Calculated properties

A sheet of TiSnTeS3 (on the lattice of ZrSnTeS3) was studied in GGA-PBEsol (remark: doubtful), where its work function equals 5.81 eV.
Within DFT-LDA, a sheet of WReSeS3 (+2% uniaxial strain along the shortest lattice vector, other dimensions fixed) (remark: doubtful) is found to have a work function of 4.25 eV.
Within LAK, a sheet of ZrSiTe (remark: doubtful) is found to have a work function of 4.79 eV.
A sheet of ordered CdSe0.5Te0.5 was studied in rev-vdW-DF2, where its work function equals 5.12 eV.
A sheet of GeSeTe was studied in SOGGA (remark: doubtful), where its work function equals 4.97 eV.
Within GGA-PBEsol, a sheet of SnZrS2Se2 (on the lattice of SnGeS2Se2) (remark: doubtful) is found to have a work function of 5.78 eV.
Within DFT-LDA, a sheet of GeGa2Se4 (remark: doubtful) is found to have a work function of 5.40 eV.
Within GGA-PBEsol, a sheet of tantalum sulfide TaS2 is found to have a work function of 5.95 eV.
A sheet of hafnium zirconium tantalum sulfide HfZrTaS6 (under an in-plane biaxial strain of +2.4%) was studied in r²SCAN, where its work function equals 5.22 eV.
Within DFT-LDA, a sheet of SnGeBi4Se8 (remark: doubtful) is found to have a work function of 5.68 eV.
Within r²SCAN, a sheet of CrAsS4 is found to have a work function of 5.86 eV.
Within r²SCAN, a sheet of MgC12 is found to have a work function of 3.37 eV.
Within r²SCAN, a sheet of titanium molybdenum sulfide Ti2MoS6 (in the unit cell of W2MoS6) is found to have a work function of 6.03 eV.
A sheet of niobium molybdenum sulfide NbMoS4 was studied in r²SCAN+rVV10, where its work function equals 6.20 eV.
Within GGA-PBEsol, a sheet of WPtSe2Te2 (remark: doubtful) is found to have a work function of 4.64 eV.
Within GGA-PBEsol, a sheet of titanium tin selenide TiSn3Se8 (in-plane uniaxial ε = +1.5%, ⊥ shortest lattice translation, other dimensions kept constant) is found to have a work function of 5.75 eV.
Within r²SCAN, a sheet of VPtSe2Te2 (in the unit cell of TaPtSe2Te2) (remark: doubtful) is found to have a work function of 4.63 eV.
Within WC, a sheet of niobium tungsten telluride NbWTe4 is found to have a work function of 5.04 eV.
A sheet of WTiSeS3 was studied in HSE12s (remark: doubtful), where its work function equals 6.17 eV.
A sheet of ordered NbS1.5Te0.5 (uniaxial ε = +1.6% along the shortest lattice translation) was studied in HSE (remark: doubtful), where its work function equals 6.02 eV.
Within DFT-LDA, a sheet of HfZrS2Te2 (+0.5% uniaxial strain in its plane, at right angles to a shortest lattice vector) is found to have a work function of 5.28 eV.
Within r²SCAN, a sheet of ordered Sn0.5Ge0.5Te2 is found to have a work function of 5.27 eV.
Within DFT-LDA, a sheet of niobium tin selenide NbSnSe4 (under an in-plane biaxial strain of +2%) is found to have a work function of 5.78 eV.
Within GGA-PBEsol, a sheet of AgF (+1% biaxial strain in its plane) is found to have a work function of 7.22 eV.
A sheet of chromium telluride CrTe2 was studied in HSE (remark: doubtful: this k-mesh is coarse for a metal), where its work function equals 5.75 eV.
Within DFT-LDA, a sheet of Nb2S2SeTe (remark: doubtful) is found to have a work function of 5.94 eV.
A sheet of FeCoPI (+3% biaxial strain in its plane) was studied in rSCAN (remark: doubtful), where its work function equals 3.21 eV.
A sheet of ZrSnTeS3 was studied in DFT-LDA (remark: doubtful), where its work function equals 5.90 eV.
Within r²SCAN, a sheet of ordered TiSe0.75Te1.25 (remark: doubtful) is found to have a work function of 5.03 eV.
Within r²SCAN, a sheet of TaMoS2Se2 (remark: doubtful) is found to have a work function of 5.98 eV.
A sheet of Ga2Sb2STe5 was studied in GGA-PBEsol (remark: doubtful), where its work function equals 4.74 eV.
Within DFT-LDA, a sheet of copper chloride CuCl2 (uniaxial ΔL/L_0 = -2.4% along the in-plane direction orthogonal to a shortest lattice vector) (remark: doubtful) is found to have a work function of 6.77 eV.